## orthorhombic CsF$_7$LuY (space group Amm2)
SevenNet-0 (machine-learned potential) results
E$_f$: -3.89 eV atom⁻¹

## BAs (space group Fm-3m)
DFT-PBEsol results
E$_f$: 0.82 eV atom⁻¹